1. La5AuSn2 (Pbam), (100) surface, 12.1 Å film: r2SCAN density of states within about 0.2 eV of the Fermi energy 0.883 states/eV per atom
2. W3Cr (Fm-3m), (110) surface, 8.7 Å film: r2SCAN (remark: doubtful) density of states within about 0.2 eV of the Fermi energy 0.869 states/eV per atom
3. Ni$_{2}$SbSn (P$\bar{6}$m2), (11$\bar{2}$0) facet, 7.8 Å film: PBEsol density of states within about 0.2 eV of the Fermi energy 0.729 states/eV per atom
4. Ca5Zn4Ga (P4/mmm): vdW-DF density of states within about 0.2 eV of the Fermi energy 0.641 states/eV per atom
5. Ag$_{2}$Mg$_{6}$Pt (P$\bar{3}$m1): PBEsol density of states within about 0.2 eV of the Fermi energy 0.293 states/eV per atom
6. CaPd4In2, (100) film, about 8 Å thick (on the ordered crystal's own axes), with Tl for the outermost In: r2SCAN (remark: doubtful) density of states within about 0.2 eV of the Fermi energy 0.439 states/eV per atom
7. Ge$_{5}$Y$_{2}$ (Pmmn), (1 0 0) facet, 7.8 Å film: PBEsol (remark: doubtful) density of states within about 0.2 eV of the Fermi energy 0.342 states/eV per atom
8. Ag$_{4}$AuPd (C2/m): optPBE-vdW density of states within about 0.2 eV of the Fermi energy 0.268 states/eV per atom
9. Sn$_{2}$V (P6$_{2}$22), (0001) facet, 9.7 Å film: HSE12 density of states within about 0.2 eV of the Fermi energy 0.338 states/eV per atom, spin polarization near E$_{F}$ -46.79 %, maximum site-projected spin moment 2.755 Bohr magnetons
10. Ba$_{2}$Bi (I4/mmm): LDA density of states within about 0.2 eV of the Fermi energy 0.544 states/eV per atom
11. Ti2RhNiSb2 (R3m), (11-20) surface, 6.3 Å film: LDA density of states within about 0.2 eV of the Fermi energy 0.696 states/eV per atom
12. Rh4Pt5 (I4/mmm), (100) surface, 8.2 Å film: r2SCAN density of states within about 0.2 eV of the Fermi energy 1.784 states/eV per atom
13. fluorite-type PtSn$_{2}$ (Fm$\bar{3}$m): r2SCAN+rVV10 density of states within about 0.2 eV of the Fermi energy 0.313 states/eV per atom, mean carrier speed at the Fermi energy 9.295 10⁵ m/s
14. Cu$_{2}$In$_{3}$Mg$_{3}$Rh, (10$\bar{1}$0)-oriented film, about 13 Å thick (on the ordered crystal's own axes), with Cd for the outermost In: r2SCAN density of states within about 0.2 eV of the Fermi energy 0.412 states/eV per atom
15. RhSb$_{2}$Sr$_{6}$, (10$\bar{1}$0)-oriented film, about 8 Å thick (on the ordered crystal's own axes): HISS+SOC density of states within about 0.2 eV of the Fermi energy 0.472 states/eV per atom
16. Ir$_{3}$Zn (I4/mmm), (1 0 0) facet, 7.6 Å film: vdW-DF density of states within about 0.2 eV of the Fermi energy 0.957 states/eV per atom
17. CrB-type scandium monosilicide (Cmcm), (1 0 0) facet, 5.9 Å film: PBEsol density of states within about 0.2 eV of the Fermi energy 1.166 states/eV per atom
18. PtRh$_{8}$ (I4/mmm), (1 0 0) facet, 8.1 Å film: PBEsol density of states within about 0.2 eV of the Fermi energy 1.735 states/eV per atom
19. InBi (P-6m2): LDA density of states within about 0.2 eV of the Fermi energy 0.528 states/eV per atom, mean carrier speed at the Fermi energy 10.36 10⁵ m/s
20. Hf2TiSe2Te4 (C2/m), sheet, 1 layer: vdW-DF3-opt2 density of states within about 0.2 eV of the Fermi energy 0.297 states/eV per atom
21. yttrium hypocarbide (P$\bar{3}$m1), (11$\bar{2}$0) facet, 8.9 Å film: MS-B86bl density of states within about 0.2 eV of the Fermi energy 0.768 states/eV per atom
22. orthorhombic platinum monosilicide (Pnma): GAM density of states within about 0.2 eV of the Fermi energy 0.233 states/eV per atom
23. B$_{2}$Fe$_{2}$Gd (I4/mmm), (1 0 1) facet, 10.0 Å film: HSE06 density of states within about 0.2 eV of the Fermi energy 0.245 states/eV per atom, spin polarization near E$_{F}$ 26.26 %, maximum site-projected spin moment 7.115 Bohr magnetons
24. Hf$_{2}$Se$_{6}$Ti (P$\bar{3}$1m): optB86b-vdW density of states within about 0.2 eV of the Fermi energy 0.133 states/eV per atom